DFT results

## cesium silver arsenide Cs<sub>3</sub>Ag<sub>3</sub>As<sub>2</sub> (space group No. 166)
DD-r2SCANH with spin-orbit coupling results
DD-r2SCANH minimum direct gap minus fundamental gap: 0.17 eV

## Li2SrHfF8 (space group I-4)
DD-r2SCANH with spin-orbit coupling results
DD-r2SCANH minimum direct gap minus fundamental gap: 0.07 eV

## indium hafnium chloride In<sub>2</sub>HfCl<sub>6</sub> (space group No. 164)
DD-r2SCANH with spin-orbit coupling results
DD-r2SCANH minimum direct gap minus fundamental gap: 0.34 eV

## Ag<sub>2</sub>KPS<sub>4</sub> (space group No. 121)
DD-r2SCANH with spin-orbit coupling results
DD-r2SCANH minimum direct gap minus fundamental gap: 0.32 eV

## cadmium metaarsenate (CdAs<sub>2</sub>O<sub>6</sub>) (space group No. 162)
DD-r2SCANH with spin-orbit coupling results
DD-r2SCANH minimum direct gap minus fundamental gap: 0.47 eV

## calcium magnesium titanium oxide CaMgTi<sub>2</sub>O<sub>6</sub> (space group No. 146)
DD-r2SCANH results
DD-r2SCANH minimum direct gap minus fundamental gap: 0.03 eV

## BiRaO<sub>2</sub>Br (space group No. 63)
DD-r2SCANH with spin-orbit coupling results
DD-r2SCANH minimum direct gap minus fundamental gap: 0.04 eV

## barium tantalum oxynitride (BaTaO<sub>2</sub>N) (space group No. 99)
DD-r2SCANH with spin-orbit coupling results
DD-r2SCANH minimum direct gap minus fundamental gap: 0.18 eV

## cesium lead tantalum oxide CsPb<sub>2</sub>Ta<sub>3</sub>O<sub>10</sub> (space group No. 38)
DD-r2SCANH with spin-orbit coupling results
DD-r2SCANH minimum direct gap minus fundamental gap: 0.72 eV

## potassium palladium fluoride K<sub>3</sub>PdF<sub>5</sub> (space group No. 62)
DD-r2SCANH with spin-orbit coupling results
DD-r2SCANH minimum direct gap minus fundamental gap: 0.09 eV

## AlSCl (space group P21/c)
DD-r2SCANH results
DD-r2SCANH minimum direct gap minus fundamental gap: 0.12 eV

## yttrium oxyiodide (YOI) (space group No. 129)
DD-r2SCANH with spin-orbit coupling results
DD-r2SCANH minimum direct gap minus fundamental gap: 0.22 eV

## Sr<sub>4</sub>N<sub>2</sub>HCl (space group No. 166)
DD-r2SCANH with spin-orbit coupling results
DD-r2SCANH minimum direct gap minus fundamental gap: 0.00 eV

## Rb<sub>2</sub>NO<sub>2</sub>Br (space group No. 8)
DD-r2SCANH with spin-orbit coupling results
DD-r2SCANH minimum direct gap minus fundamental gap: 0.09 eV

## AlSrSiH (space group No. 156)
DD-r2SCANH with spin-orbit coupling results
DD-r2SCANH minimum direct gap minus fundamental gap: 0.60 eV

## Ca<sub>5</sub>P<sub>3</sub>H (space group No. 193)
DD-r2SCANH results
DD-r2SCANH minimum direct gap minus fundamental gap: 0.12 eV